First-principles data

Formula; Case; Functional; Remark; Equilibrium trap charge state with EF at Ev of Si [e]; q(EF = EC), Si [e]
SiO2 on Si(001) (model 2); Si dangling bond (backed by three Si, a centre of the Pb family) near the interface, 1.1 Å into the Si from interface 1; TASK; "one site in one model; shallow levels aren't counted"; 0.00; -1
missing Si atom close to the Si3N4/Si(001) heterointerface; 3.8 Å into the Si from interface 2, at a site bonded to 4 Si; DFT-HSE06; "one site in one model; shallow levels aren't counted; includes a wider rearrangement of the stack"; 0.00; -1
Si4O5N2 on a Si(001) substrate; Si dangling bond (backed by three Si, a model of the Pb1 centre) near the interface, 1.1 Å into the Si from interface 2; DFT-HSE06; "one site in one model; shallow levels aren't counted"; 1; 0.00
O vacancy near the interfaces of HfO2 over SiO2 on Si(001); 2.7 Å into the amorphous HfO2 from interface 2, the first interface of SiO2 with HfO2, at a site bonded to 3 Hf; DFT-r2SCAN; "one site in one model; shallow levels aren't counted; a lower structure may be missing"; 2; 0.00
missing Si atom close to the HfO2/Si(001) heterointerface; 3.1 Å into the Si from interface 1, the upper (001) face of Si against HfO2, at a site bonded to 4 Si; TASK; "one site in one model; shallow levels aren't counted; includes a wider rearrangement of the stack; the carrier is trapped on other atoms nearby"; 2; -2
interstitial H near the interfaces of Hf0.5Zr0.5O2 on an interfacial SiO2 layer on Si(001); 0.3 Å into the amorphous SiO2 from interface 4, the lower (001) face of Si against SiO2, bonded to 1 O at charge +1, bonded to 1 Si at charge -1; HISS; "one site in one model; shallow levels aren't counted; its depth differs with its charge"; 1; -1
threefold-coordinated Si atom bonded to two Si and one O, close to the Al2O3/Si(001) interface; 0.6 Å into the Si from interface 2, the lower (001) face of Si against Al2O3; DFT-HSE06; "one site in one model; shallow levels aren't counted"; 1; -1